Q: What does rev-vdW-DF2 on r2SCAN+rVV10 geometries give for one triplet O2 molecule in amorphous HfO2 network (most stable site in a single supercell, center 2.48 Å from the nearest unperturbed host atom, shortest guest–host distance d(O–Hf) = 2.45 Å) (remark: not checked against measurements; a learned potential made the glass; the search can miss sites where the gas takes an electron or reacts)?
A: The binding energy of the dissolved species in the host (free gas as zero, negative if bound) is 0.50 eV.

Task: estimate the PBEsol ΔSCF on r2SCAN+rVV10 geometries result for an O atom (in C2H7O3Si; bonded to C and Si; one of 2 alike) of the adsorbed product of the step O-Si(nPr)(OMe)2* + H2O → O-Si(OH)(OMe)2* + C3H8 (earlier: Si(nPr)(OMe)3 binds at O-H and loses OMe as MeOH) on α-cristobalite SiO2 (101) with silanol number αOH = 4.9 nm⁻² (single silanols) (coverage = 0.61/nm2) (remark: not checked against measurements; the product may have lower forms).
Answer: core-level O 1s binding-energy shift (relative to O bonded to C and Si in gaseous Si(nPr)(OMe)3) 0.40 eV

Task: estimate the PBEsol ΔSCF on r2SCAN+rVV10 geometries result for a surface Al atom (bonded to 5 O; 1.5 Å below the adsorbate-free surface's top heavy atom; one of 2 alike) beside reacted WCl6 (split into Cl5OW (with O from the slab, on Al) and Cl (on Al)) on clean (0001) face of Al2O3 in the alpha phase (coverage = 0.73/nm2) (remark: its lab check passed, but had no case like this; its calibration, in a metal, may not carry over; other products may be lower).
Answer: Al 2p3/2 binding energy (referenced to the vacuum level of the adsorbate-free surface, calibrated to one measured line) 78.49 eV